DFT results

low-density amorphous InGaZnO₄ (4.75 g/cm³), O atom (bonded to 2 In and 1 Ga at 1.82 to 2.17 Å), quenched, defect-free, sample ID 5 | HSE06 on r²SCAN geometries (remark: such values missed their lab check; a learned potential made the glass) | nuclear quadrupole coupling constant C_Q of ¹⁷O: 5.14 MHz